| Compound | System | Functional | Remark | ¹⁷O quadrupole coupling constant (C_Q) [MHz] |
|---|---|---|---|---|
| amorphous form of InGaZnO4 | O atom (bonded to 1 Ga and 2 Zn at 1.84 to 1.97 Å), defect-free, melt-quenched sample 2 | LAK on r2SCAN geometries | such values missed their lab check; a learned potential made the glass | 5.54 |